Computed values

Compound, System, Method, Remark, Result
H3O⁺-assisted cleavage of the In–O bond by HF in water for the In(OH)2(H2O)-OIn(OH)2(H2O) cluster model of In2O3, "microsolvated by 3 additional H2O, c(preassociated etchant) = 1 mol/L, entering ligand first adds to the metal center", ωB97M-V/C-PCM//B3LYP-D4, "this method missed its lab check; the change with temperature is unreliable; a structure keeps a stray imaginary mode; the metal has fewer neighbors than in many solids, so may react far more easily than its film; the metal may hold too few waters; ωB97M-V's barriers on metals are below measured ones; forms with a further bridge, which can be much lower, were left out", log10(k_Eyring/s⁻¹) per bond at 80 °C with 1 mol/L pre-associated etchant 2.8
Sc-N bond-breaking step in wet etching of ScN (modeled by the ScF2(H2O)-NHSc(OH)2(H2O) cluster) by liquid water, "hydrolysis in pure water, 3 additional explicit water molecules", PBE0-D3(BJ)/SMD//B3LYP-D4, "this method missed its lab check; the change with temperature is unreliable; the metal has fewer neighbors than in many solids, so may react far more easily than its film; the metal may hold too few waters; ωB97M-V's barriers on metals are below measured ones; forms with a further bridge, which can be much lower, were left out", "log₁₀(k_TST/s⁻¹) per bond (pure H₂O, 80 °C) 6.0; log₁₀(k_TST/s⁻¹) per bond (pure H₂O, 160 °C) 7.4"
splitting of SiH2(OH)-GeH3 (model cluster for SiGe) at its Si–Ge bond by the OH⁻ anion together with the N(CH3)4⁺ cation in aqueous medium, "associative reaction path, 1 M etchant as a preformed complex, 3 added explicit waters", ωB97M-V/C-PCM//B3LYP-D4, this method missed its lab check; the change with temperature is unreliable; ωB97M-V's barriers for Ge and SiGe are far above those from measured etch rates, log10(k_Eyring/s⁻¹) per bond at 80 °C with 1 mol/L pre-associated etchant 4.8
the aqueous cleavage of the Ti-O bond of Ti(OH)3-OTi(OH)3 (a cluster model of TiO2) by NH3, "3 further explicit waters, etchant at 1 mol/L, a path on which the metal first binds the new group", LC-ωPBE-D3(BJ)/SMD//B3LYP-D4, "this method missed its lab check; the change with temperature is unreliable; B3LYP-D4 and ωB97M-V disagree, so the saddle may be misplaced; the metal has fewer neighbors than in many solids, so may react far more easily than its film; the metal may hold too few waters; ωB97M-V's barriers on metals are below measured ones; forms with a further bridge, which can be much lower, were left out", "log10 k (Eyring, per bond, k in s⁻¹, 80 °C, 1 M etchant) 5.6"
aqueous-phase oxidative attack of H2O2 on the Ge–Ge bond of a Ge(GeH3)2(OH)-GeH3 cluster representing germanium, "3 additional explicit water molecules, 1 M etchant, single-step oxidation", ωB97M-V/SMD//B3LYP-D4, this method missed its lab check; the change with temperature is unreliable; ωB97M-V's barriers for Ge and SiGe are far above those from measured etch rates, "log10 k (Eyring, per bond, k in s⁻¹, 80 °C, 1 M etchant) -11.0"
the aqueous cleavage of the Si-O bond of Si(CF3)(OH)2-OSiH3 (a cluster model of a low-k film or a silane's monolayer) by HF with H3O⁺, "3 further explicit waters, etchant at 1 mol/L, its parts already together, associative path", LC-ωPBE-D3(BJ)/SMD//B3LYP-D4, this method missed its lab check; the change with temperature is unreliable, log10(k_Eyring/s⁻¹) per bond at 80 °C with 1 mol/L pre-associated etchant 4.7
the aqueous cleavage of the Si-Ge bond of Si(GeH3)(OH)2-GeH3 (a cluster model of SiGe) by F⁻, "no further explicit waters, etchant at 1 mol/L, associative path", LC-ωPBE-D3(BJ)/SMD//B3LYP-D4, this method missed its lab check; the change with temperature is unreliable; with so few waters the barrier may be far off; ωB97M-V's barriers for Ge and SiGe are far above those from measured etch rates, "log10 k (Eyring, per bond, k in s⁻¹, 80 °C, 1 M etchant) 9.1"
NH2O⁻ attack on a SiH2(GeH3)-GeH3 cluster representing SiGe with Si–Ge bond rupture in aqueous medium, "3 extra explicit H2O, [etchant] = 1 M, associative pathway", LC-ωPBE-D3(BJ)/SMD//B3LYP-D4, this method missed its lab check; the change with temperature is unreliable; ωB97M-V's barriers for Ge and SiGe are far above those from measured etch rates, "log10 k (Eyring, per bond, k in s⁻¹, 80 °C, 1 M etchant) 4.4"
Ge–F bond cleavage in Ge(OH)3-F by HF2⁻ in aqueous solution, "3 extra explicit H2O, [etchant] = 1 M, associative pathway", ωB97M-V/C-PCM//B3LYP-D4, this method missed its lab check; the change with temperature is unreliable, "log10 k (Eyring, per bond, k in s⁻¹, 80 °C, 1 M etchant) 9.3"
the aqueous cleavage of the Ge-Ge bond of Ge(GeH3)3-GeH3 (a cluster model of germanium) by OH⁻ with N(CH3)4⁺, "3 further explicit waters, etchant at 1 mol/L, its parts already together, direct path with no adduct", LC-ωPBE-D3(BJ)/SMD//B3LYP-D4, this method missed its lab check; the change with temperature is unreliable; ωB97M-V's barriers for Ge and SiGe are far above those from measured etch rates, log10(k_Eyring/s⁻¹) per bond at 80 °C with 1 mol/L pre-associated etchant -6.2
Si-N bond breaking by aqueous NH4⁺/HF2⁻ etchant in the Si nitride model cluster Si(NH2)(OH)2-N(SiH3)2, "associative reaction path, 1 M etchant as a preformed complex, 3 added explicit waters", ωB97M-V/C-PCM//B3LYP-D4, "this method missed its lab check; the change with temperature is unreliable; probably overstates the barrier, as another protonated group would leave first; ωB97M-V's Si-N barriers are far below those from measured etch rates", log10(k_Eyring/s⁻¹) per bond at 80 °C with 1 mol/L pre-associated etchant 6.1
B–N bond cleavage in B(NH2)(OH)–NHB(NH2)2 (cluster model of BN) by aqueous HF with H3O⁺, "associative reaction path, 1 M etchant as a preformed complex, 3 added explicit waters", PBE0-D3(BJ)/SMD//B3LYP-D4, "this method missed its lab check; the change with temperature is unreliable; probably overstates the barrier, as another protonated group would leave first; rough, as its top isn't a saddle", log10(k_Eyring/s⁻¹) per bond at 80 °C with 1 mol/L pre-associated etchant 3.8